DFT results

Compound; Symmetry; Case; Method; Remark; Result
Nb2CoSi2; C2/m; (001) surface, 15.9 Å film; r2SCAN; -; surface energy 2.43 J m-2
Nb4Ta3CN6; I4mm, No. 107; oxygen-on-nitrogen substitution (O_N) (site 3 of 6), x_O = 3.33%; r2SCAN; -; density of electronic states g(E) within roughly 0.4 eV on either side of the Fermi level 0.367 states/eV per atom
PdSrTe; I41md, No. 109; -; PBEsol; without LO-TO splitting; highest-frequency Γ mode without LO–TO splitting 183 cm-1
Ni4Pt5; C2/m, No. 12; (1 0 0) facet, t_film = 8.0 Å; HSE06; -; work function 4.58 eV
Ga2Mg2S2Se3; -; 2D sheet; r2SCAN; -; electron affinity χ 3.81 eV
Ca6Si2O; P21/c, No. 14; titanium-on-calcium substitution (Ti_Ca) (site 1 of 3), on 1 of 24 sublattice sites; r2SCAN; -; substitution energy E_sub 1.50 eV
Sc6Sb2As3Te; C2/m; neutral Sc-on-Sb antisite, 36-atom cell; PBEsol; -; density of electronic states g(E) within roughly 0.4 eV on either side of the Fermi level 0.461 states/eV per atom
MoTiHf2N2; Amm2, No. 38; (0 1 0) facet, t_film = 3.7 Å; r2SCAN; -; work function 3.76 eV